Calculated properties

Calculations on a Sb$_{Se}$ center (site 4 of 4) in TaW$_3$S$_4$Se$_4$ (Cm) (1 in 8) with rVV10 yield a density of states N(E) averaged over approximately E$_F$ ± 0.4 eV of 0.271 states/eV per atom. Calculations on a V$_{Ca}$[0] center in CaRhAsF (P4/nmm) (32-atom cell) with r2SCAN+SOC yield a density of states N(E) averaged over approximately E$_F$ ± 0.4 eV of 0.332 states/eV per atom. Calculations on Ag$_3$BiTe$_4$ (C2/m) with PBEsol yield a density of states N(E) averaged over approximately E$_F$ ± 0.4 eV of 0.421 states/eV per atom. With optB88-vdW, we obtain for Hf$_3$PtCu$_2$Zn$_3$ (P31m) a density of states N(E) averaged over approximately E$_F$ ± 0.4 eV of 0.727 states/eV per atom. With SOGGA, we obtain for a two-dimensional crystal of PtTa$_2$S$_2$Se$_4$ a density of states N(E) averaged over approximately E$_F$ ± 0.4 eV of 0.175 states/eV per atom. With r2SCAN+SOC, we obtain for MoIr$_2$Al (P4/mmm) a density of states N(E) averaged over approximately E$_F$ ± 0.4 eV of 0.344 states/eV per atom. With N12, we obtain for La$_4$SbSeS$_2$ (Pmmm) a density of states N(E) averaged over approximately E$_F$ ± 0.4 eV of 0.867 states/eV per atom. With LDA, we obtain for La$_6$Cu$_3$Zn$_{10}$In$_2$Ga$_9$ (P2) (close pair) (remark: doubtful: the average over energy may be far from the value at the Fermi level itself, and can even change the other way) a density of states N(E) averaged over approximately E$_F$ ± 0.4 eV of 0.384 states/eV per atom. With r²SCAN, we obtain for a Cd$_{Cu}$ center (4-fold site) in Cu$_5$ZnO$_8$ (I$\bar{4}$m2) (1 in 10) (remark: doubtful: the cells may be in different spin or electronic states, so their differences needn't come from the stated change) a density of states N(E) averaged over approximately E$_F$ ± 0.4 eV of 0.396 states/eV per atom, a spin polarisation near the Fermi level of 24.05 % and a total spin magnetic moment of the cell of 16.56 μ_B. Calculations on a S$_{Br}$ center (next to 3 Mn) in MnFeBr$_4$ (R$\bar{3}$m) (1 in 16) with LDA yield a density of states N(E) averaged over approximately E$_F$ ± 0.4 eV of 0.697 states/eV per atom, a spin polarisation near the Fermi level of -53.97 %, a total spin magnetic moment of the cell of 35.19 μ_B and a max. atomic spin moment m$_s$ of 4.450 μ_B. Calculations on P substituting for S (site 2 of 4) in Y5S7 (C2/m) (1 in 21) with r²SCAN yield a density of states N(E) averaged over approximately E$_F$ ± 0.4 eV of 0.126 states/eV per atom. Calculations on a Pt$_{Ir}$ center (5-fold site) in LaIr$_2$SnGe (Cmme) (1 in 12) with r2SCAN+rVV10 yield a density of states N(E) averaged over approximately E$_F$ ± 0.4 eV of 0.505 states/eV per atom. With LDA, we obtain for a Si$_{Ge}$ center (site 2 of 3) in Sn$_2$Ge$_3$ (C2/m) (1 in 18) a density of states N(E) averaged over approximately E$_F$ ± 0.4 eV of 0.114 states/eV per atom. With BEEF-vdW, we obtain for an In$_{Ru}$ center in RuB$_2$ (Pmmn) (1 in 8) a density of states N(E) averaged over approximately E$_F$ ± 0.4 eV of 0.305 states/eV per atom. With r²SCAN, we obtain for an Ag$_{Hf}$[0] center in HfAgZn (P$\bar{6}$2m) (27-atom cell) a density of states N(E) averaged over approximately E$_F$ ± 0.4 eV of 0.568 states/eV per atom. Calculations on an As$_{Te}$ center (4-fold site) in TaTe$_2$Br$_2$ (C2/m) (1 in 16) with rVV10 yield a density of states N(E) averaged over approximately E$_F$ ± 0.4 eV of 0.327 states/eV per atom. Calculations on an Al$_{i}$[0] center in Mg$_9$In$_2$Al (P4/mmm) (48-atom cell) with PBEsol yield a density of states N(E) averaged over approximately E$_F$ ± 0.4 eV of 0.397 states/eV per atom. Calculations on a V$_{Rh}$[0] center (site 3 of 3) in Rh$_5$Sn (Cmmm) (36-atom cell) with r2SCAN+D3(BJ)-ATM yield a density of states N(E) averaged over approximately E$_F$ ± 0.4 eV of 1.127 states/eV per atom. Calculations on a V$_{Co}$[0] center in ZrNbCo$_4$ (F$\bar{4}$3m) (24-atom cell) with PBEsol yield a density of states N(E) averaged over approximately E$_F$ ± 0.4 eV of 1.356 states/eV per atom, a total spin magnetic moment of the cell of 0.000 μ_B and a max. atomic spin moment m$_s$ of 0.000 μ_B. With HSE06, we obtain for La$_5$ZnPb$_3$ (P6$_3$/mcm) a density of states N(E) averaged over approximately E$_F$ ± 0.4 eV of 0.846 states/eV per atom, a Hill shear modulus of 23.93 GPa, a modulus of elasticity (Hill average) of 61.84 GPa, a C11 of 95.17 GPa, a C12 of 46.34 GPa and a C13 of 29.66 GPa. Calculations on BaPd$_5$ (P6/mmm) with PBEsol yield a density of states N(E) averaged over approximately E$_F$ ± 0.4 eV of 0.865 states/eV per atom. Calculations on Cd substituting for Al in Nb5Al (C2/m) (1 in 4) with r²SCAN yield a density of states N(E) averaged over approximately E$_F$ ± 0.4 eV of 0.898 states/eV per atom. With BLYP, we obtain for a V$_{Ge}$[0] center in LaZn$_2$GaGe (P4/nmm) (40-atom cell) a density of states N(E) averaged over approximately E$_F$ ± 0.4 eV of 0.292 states/eV per atom. With PBEsol, we obtain for an Y$_{Gd}$ center in GdAg$_2$ (I4/mmm) (1 in 9) a density of states N(E) averaged over approximately E$_F$ ± 0.4 eV of 1.037 states/eV per atom, a spin polarisation near the Fermi level of -56.51 %, a total spin magnetic moment of the cell of 56.96 μ_B and a max. atomic spin moment m$_s$ of 7.020 μ_B.